DFT results

formula & system & theory & remark & effective formation energy at 300 °C relative to the stoichiometric bulk crystal [eV] \\
\hline
single Si vacancy on WSi2(103) (C11b structure, Si/W termination) & ideal bulk-truncated surface & RPBE & not checked against measurements; this ideal face wouldn't be stable in equilibrium; may not be converged with the cell's size & 1.28 \\
Mo vacancy at the Si-terminated C11b MoSi2(112) surface & surface atoms displaced to the lowest-energy structure found in the as-cut cell & RPBE & not checked against measurements; its lowest form is Si vacancy plus Mo vacancy plus Si adatom; a lower form of the defect may exist; may depend on the cell's size; this form of the face wouldn't be stable in equilibrium; may not be converged with the cell's size & 1.23 \\